PBE+U gives DyGd2Ni7C2 (space group P63/mmc, No. 194) (remark: 4f levels left out) a calculated E<sub>CBM</sub> − E<sub>VBM</sub> over the mesh k-points only (may exceed the true E<sub>g</sub>, taken as 0 if below 0.1 eV) of 0.00 eV.
GGA-PBE predicts that TmFe2Ni (space group P63/mmc) (remark: 4f levels left out) has a calculated E<sub>CBM</sub> − E<sub>VBM</sub> over the mesh k-points only (may exceed the true E<sub>g</sub>, taken as 0 if below 0.1 eV) of 0.00 eV.
PBE+U predicts that InVNbO6 (space group P42nm) has a calculated E<sub>CBM</sub> − E<sub>VBM</sub> over the mesh k-points only (may exceed the true E<sub>g</sub>, taken as 0 if below 0.1 eV) of 1.63 eV.
PBE+U predicts that Mn<sub>4</sub>Sb<sub>2</sub>O<sub>9</sub> (space group Pbam) has a calculated E<sub>CBM</sub> − E<sub>VBM</sub> over the mesh k-points only (may exceed the true E<sub>g</sub>, taken as 0 if below 0.1 eV) of 0.00 eV.
PBE+U gives MnDy<sub>2</sub>SbO<sub>7</sub> (space group Imma) (remark: 4f levels left out) a calculated E<sub>CBM</sub> − E<sub>VBM</sub> over the mesh k-points only (may exceed the true E<sub>g</sub>, taken as 0 if below 0.1 eV) of 0.36 eV.
r²SCAN gives In<sub>2</sub>FeO<sub>4</sub> (space group Imma) a calculated E<sub>CBM</sub> − E<sub>VBM</sub> over the mesh k-points only (may exceed the true E<sub>g</sub>, taken as 0 if below 0.1 eV) of 0.00 eV.
r²SCAN gives Sn<sub>4</sub>Co<sub>3</sub>CaO<sub>12</sub> (space group Im-3) a calculated E<sub>CBM</sub> − E<sub>VBM</sub> over the mesh k-points only (may exceed the true E<sub>g</sub>, taken as 0 if below 0.1 eV) of 0.77 eV.
GGA-PBE predicts that Sm4NiGa6Al6 (space group Im-3m, No. 229) (remark: 4f levels left out) has a calculated E<sub>CBM</sub> − E<sub>VBM</sub> over the mesh k-points only (may exceed the true E<sub>g</sub>, taken as 0 if below 0.1 eV) of 0.00 eV.
PBE+U predicts that Mn<sub>3</sub>Eu<sub>2</sub>O<sub>5</sub> (space group Immm) has a calculated E<sub>CBM</sub> − E<sub>VBM</sub> over the mesh k-points only (may exceed the true E<sub>g</sub>, taken as 0 if below 0.1 eV) of 0.00 eV.
r²SCAN gives NiCaB<sub>3</sub>O<sub>7</sub> (space group Cmme) a calculated E<sub>CBM</sub> − E<sub>VBM</sub> over the mesh k-points only (may exceed the true E<sub>g</sub>, taken as 0 if below 0.1 eV) of 0.20 eV.
PBE+U predicts that NiZnRbF<sub>6</sub> (space group Imma) has a calculated E<sub>CBM</sub> − E<sub>VBM</sub> over the mesh k-points only (may exceed the true E<sub>g</sub>, taken as 0 if below 0.1 eV) of 1.49 eV.
GGA-PBE gives Ni<sub>3</sub>Tm<sub>2</sub>B<sub>6</sub> (space group Cmmm) (remark: 4f levels left out) a calculated E<sub>CBM</sub> − E<sub>VBM</sub> over the mesh k-points only (may exceed the true E<sub>g</sub>, taken as 0 if below 0.1 eV) of 0.00 eV.